Simulation summary

ZnSe (space group F-43m), cleavage on the (111) plane, cut between atomic planes 2.45 Å apart, with Zn outermost on one side and Se on the other by r²SCAN -> rigid separation energy (at a rigid opening of 0.15 Å) 0.063 J/m², rigid separation energy (at a rigid opening of 0.3 Å) 0.211 J/m², rigid separation energy (at a rigid opening of 0.45 Å) 0.400 J/m², rigid separation energy (at a rigid opening of 0.6 Å) 0.604 J/m², rigid separation energy (at a rigid opening of 0.8 Å) 0.877 J/m², rigid separation energy (at a rigid opening of 1.05 Å) 1.196 J/m²
Ir (space group Fm-3m), cleavage through a sheet of interstitial H in the (100) plane, 27.08 H per nm² or 2 per primitive cell of the plane, neutral cell, cut between atomic planes 1.92 Å apart by r²SCAN (remark: the guests by themselves already part the crystal) -> rigid separation energy (at a rigid opening of 0.25 Å) 0.004 J/m², rigid separation energy (at a rigid opening of 0.45 Å) 0.019 J/m², rigid separation energy (at a rigid opening of 0.56 Å) 0.027 J/m², rigid separation energy (at a rigid opening of 0.65 Å) 0.035 J/m², rigid separation energy (at a rigid opening of 0.9 Å) 0.053 J/m², rigid separation energy (at a rigid opening of 1.4 Å) 0.080 J/m²
zirconium trialuminide (ZrAl₃) (space group I4/mmm, No. 139), cleavage on the (001) plane, D023 structure, cut between atomic planes 2.14 Å apart, with 1 Al per cell outermost on one side and 2 Al per cell on the other by r²SCAN (remark: r2SCAN probably overstates the clean faces' magnetism) -> rigid separation energy (at a rigid opening of 0.15 Å) 0.077 J/m², rigid separation energy (at a rigid opening of 0.3 Å) 0.272 J/m², rigid separation energy (at a rigid opening of 0.45 Å) 0.540 J/m², rigid separation energy (at a rigid opening of 0.6 Å) 0.845 J/m², rigid separation energy (at a rigid opening of 0.67 Å) 0.992 J/m², rigid separation energy (at a rigid opening of 0.8 Å) 1.265 J/m²
MoSi2 (space group I4/mmm), cleavage through a sheet of Co on Mo sites in the (001) plane, C11b structure, 2.44 Co per nm² or 1 per 4 primitive cells of the plane, neutral cell, cut between atomic planes 1.33 Å apart, with Si outermost on both sides by r²SCAN -> rigid separation energy (at a rigid opening of 0.25 Å) 0.384 J/m², rigid separation energy (at a rigid opening of 0.45 Å) 0.990 J/m², rigid separation energy (at a rigid opening of 0.55 Å) 1.322 J/m², rigid separation energy (at a rigid opening of 0.65 Å) 1.653 J/m², rigid separation energy (at a rigid opening of 0.9 Å) 2.421 J/m², rigid separation energy (at a rigid opening of 1.4 Å) 3.516 J/m²
aluminum nitride (AlN) (space group P6₃mc, No. 186), cleavage through a sheet of C on N sites in the (10-10) plane, wurtzite structure, 1.62 C per nm² or 1 per 4 primitive cells of the plane, neutral cell, cut between atomic planes 1.79 Å apart, with Al and N outermost on both sides by r²SCAN -> rigid separation energy (rigidly separated, far apart) 5.807 J/m²
AlAs (space group F-43m), cleavage on the (111) plane, cut between atomic planes 2.46 Å apart, with Al outermost on one side and As on the other by r²SCAN -> rigid separation energy (at a rigid opening of 1.05 Å) 1.595 J/m², rigid separation energy (at a rigid opening of 1.4 Å) 2.121 J/m², rigid separation energy (at a rigid opening of 1.9 Å) 2.613 J/m², rigid separation energy (at a rigid opening of 2.6 Å) 2.944 J/m², rigid separation energy (at a rigid opening of 3.6 Å) 3.096 J/m²
zinc telluride (ZnTe) (space group F4̄3m, No. 216), cleavage on the (100) plane, cut between atomic planes 1.53 Å apart, with Zn outermost on one side and Te on the other by r²SCAN -> rigid separation energy (at a rigid opening of 0.15 Å) 0.040 J/m², rigid separation energy (at a rigid opening of 0.3 Å) 0.148 J/m², rigid separation energy (at a rigid opening of 0.45 Å) 0.309 J/m², rigid separation energy (at a rigid opening of 0.6 Å) 0.508 J/m², rigid separation energy (at a rigid opening of 0.8 Å) 0.811 J/m², rigid separation energy (at a rigid opening of 0.97 Å) 1.083 J/m²
CoSi2 (space group Fm-3m), cleavage through a sheet of N on Si sites in the (111) plane, fluorite-type structure, 2.05 N per nm² or 1 per 4 primitive cells of the plane, neutral cell, cut between atomic planes 1.53 Å apart, with Si outermost on both sides by r²SCAN (remark: r2SCAN probably overstates the clean faces' magnetism) -> rigid separation energy (rigidly separated, far apart) 3.467 J/m²
tantalum nitride (TaN) (space group P6̄m2, No. 187), cleavage through a sheet of Ru on Ta sites in the (10-10) plane, WC-type structure, 2.95 Ru per nm² or 1 per 4 primitive cells of the plane, neutral cell, cut between atomic planes 1.70 Å apart, with N outermost on one side and Ta on the other by r²SCAN (remark: r2SCAN probably overstates the clean faces' magnetism) -> rigid separation energy (at a rigid opening of 0.25 Å) 0.618 J/m², rigid separation energy (at a rigid opening of 0.45 Å) 1.574 J/m², rigid separation energy (at a rigid opening of 0.65 Å) 2.562 J/m², rigid separation energy (at a rigid opening of 0.9 Å) 3.608 J/m², rigid separation energy (at a rigid opening of 1.4 Å) 4.839 J/m², rigid separation energy (at a rigid opening of 2.2 Å) 5.342 J/m²
rhodium (Rh) (space group Fm3̄m, No. 225), cleavage through a sheet of interstitial F in the (111) plane, 4.0 F per nm² or 1 per 4 primitive cells of the plane, neutral cell, cut between atomic planes 2.19 Å apart by r²SCAN (remark: r2SCAN probably overstates the clean faces' magnetism) -> rigid separation energy (at a rigid opening of 2.2 Å) 1.995 J/m², rigid separation energy (rigidly separated, far apart) 2.126 J/m²
copper (Cu) (space group Fm3̄m, No. 225), cleavage through a sheet of Te on Cu sites in the (100) plane, 3.92 Te per nm² or 1 per 4 primitive cells of the plane, neutral cell, cut between atomic planes 1.79 Å apart by r²SCAN -> rigid separation energy (at a rigid opening of 0.25 Å) 0.191 J/m², rigid separation energy (at a rigid opening of 0.45 Å) 0.482 J/m², rigid separation energy (at a rigid opening of 0.53 Å) 0.609 J/m², rigid separation energy (at a rigid opening of 0.65 Å) 0.799 J/m², rigid separation energy (at a rigid opening of 0.9 Å) 1.162 J/m², rigid separation energy (at a rigid opening of 1.4 Å) 1.692 J/m²
VAl3 (space group I4/mmm), cleavage on the (110) plane, D022 structure, cut between atomic planes 1.32 Å apart, with Al outermost on one side and V and Al on the other by r²SCAN (remark: r2SCAN probably overstates the clean faces' magnetism) -> rigid separation energy (at a rigid opening of 1.4 Å) 3.000 J/m², rigid separation energy (at a rigid opening of 1.9 Å) 3.518 J/m², rigid separation energy (at a rigid opening of 2.6 Å) 3.847 J/m², rigid separation energy (at a rigid opening of 3.6 Å) 4.028 J/m², rigid separation energy (rigidly separated, far apart) 4.107 J/m²